Calculated properties

PBEsol predicts that the band of the bend of OH bonded to Si (one mode per cell) at the reacting site before the step O-H* + HfCl4 → O-HfCl3* + HCl on dried non-crystalline SiO2 with strained, surface-exposed Si and an areal density of 1.4 free OH per nm² (lateral cell size 1.5 nm²) (remark: such values missed their lab check in r2SCAN+rVV10; one small patch, and a learned potential made the glass) has a harmonic vibrational frequency of 832 1/cm.